- Mg2Pd6Si (Fm-3m): r²SCAN enthalpy of formation -0.58 eV atom⁻¹
- Sc16HfSi15O56 (#166): r²SCAN enthalpy of formation -3.37 eV atom⁻¹